Calculations on orthorhombic CdLa2 [Cmcm] with HSEsol yield a calculated bandgap energy of 0.00 eV.